r²SCAN run on Y5PtZn4 (P4/mmm) finished: R at λ = 450 nm = 45 %, R at λ = 550 nm = 47 %, R at λ = 633 nm = 49 %, R at λ = 650 nm = 50 %
r²SCAN run on Mn1 Rh4 Zn2 Zr1 (No. 123) finished: density of states at the Fermi energy = 0.46 per eV per atom
r2SCAN+rVV10 shifted to the HSE06 gap run on C18H22N4O4 (No. 2) finished: refractive index n (λ → ∞) = 1.73, clamped-ion dielectric permittivity ε(∞) = 3.01, optical constant n at 589 nm = 1.78, Δn (long-wavelength limit) = 0.410, birefringence (λ = 589 nm) = 0.484, Vd = 18
r2SCAN shifted to the HSE06 gap run on Be1 Gd1 K1 S3 (No. 63) finished: refractive index na at 589 nm = 2.27, refractive index for 589 nm light polarised parallel to the b-axis = 2.12, refractive index nc at 589 nm = 2.26
r2SCAN+rVV10 run on Al2 Mn1 Po4 (No. 121) finished: absolute local spin moment on Mn including SOC = 4.41 μ_B
r2SCAN+rVV10 run on Na3GdCl6 (R3) finished: gadolinium site moment = 6.95 μ_B
r²SCAN run on Ca4Rh3 (C2/c) finished: formation energy from the elements = -0.36 eV per atom
r²SCAN run on Ca1 In6 Mg6 (No. 71) finished: imaginary dielectric function ε2 (interband only) at 0.5 eV = 148, imaginary dielectric function ε2 (interband only) at 0.75 eV = 91, imaginary dielectric function ε2 (interband only) at 1 eV = 53, imaginary dielectric function ε2 (interband only) at 1.25 eV = 41, imaginary dielectric function ε2 (interband only) at 1.5 eV = 39, imaginary dielectric function ε2 (interband only) at 2 eV = 28
r²SCAN run on Al1 La8 Mg2 (No. 12) finished: unsigned quadrupole coupling constant (QCC) of Al = 1.72 MHz, highest nuclear quadrupole resonance frequency of aluminum = 0.464 MHz
r²SCAN run on Ag1 Sr2 Zn3 (No. 44) finished: imaginary dielectric function ε2 (interband only) at 3 eV = 3.1, imaginary dielectric function ε2 (interband only) at 5 eV = 3.4
r²SCAN run on B8 O1 (No. 11) finished: computed Eg = 2.71 eV
r²SCAN run on ScMgPd (Cmcm) finished: stiffness coefficient c11 = 138 GPa, stiffness coefficient c12 = 80.0 GPa, stiffness coefficient c13 = 65.0 GPa, stiffness coefficient c22 = 111 GPa, stiffness coefficient c23 = 62.8 GPa, stiffness coefficient c33 = 128 GPa